MACE-MPA-0 (machine-learned potential) gives FeGeHf₂ (space group Cmcm) a volume per atom of 16.8 Å3/atom.
PBEsol predicts that Fe2Cr3S8 (space group R3m) (remark: doubtful) has an electronic density of states near the Fermi level (within about 0.4 eV) of 0.555 states/eV per atom, a spin polarization ratio near the Fermi energy of 55.38 % and a maximum spin magnetic moment on a single atom of 2.790 μ_B.
r2SCAN gives NiO₂Zn (space group Pmmm) a ΔHf of -1.34 eV per atom.
HSE06 gives Nb₂Ta₂W₃ (space group R-3m) a calculated band gap Eg of 0.00 eV.